PBEsol gives a neutral Al vacancy (V<sub>Al</sub>) (next to 1 Ag, 2 Al, 3 Cu and 6 Ti) in orthorhombic Ti<sub>4</sub>AgCu<sub>3</sub>Al<sub>4</sub> (Amm2, no. 38) (36-atom host supercell, chemical potentials taken from the elemental phases) an E<sub>f</sub> of 2.52 eV. r2SCAN predicts that a Re-on-Pt substitution (Re<sub>Pt</sub>) in tetragonal platinum monosulfide (1 of 16 replaced) (remark: doubtful: the cell's symmetry or starting geometry may have kept it from a lower structure) has a unit cell dimension a of 3.495 Å, a lattice constant c of 6.134 Å, an average bond length at the dopant site (4 nearest neighbors) of 2.378 Å and a volume change per atom of 0.364 %.